Simulation summary

bare Ir(111), surface Ir atom (bonded to 9 Ir, and to Cl and Mo of the adsorbate; 0.1 Å above the adsorbate-free surface's top heavy atom) beside intact adsorbed MoOCl4, coverage 0.98 per nm² / PBEsol ΔSCF on r2SCAN+rVV10 geometries (remark: its lab check passed, but had no case like this; partly dissociated, with a bond stretched by over 18%; at best metastable, as a reacted form is lower) / Ir 4f7/2 core-level binding energy relative to EF (calibrated against one experimental peak): 60.60 eV / Ir 4f7/2 relative binding energy (substrate line set to zero): -0.21 eV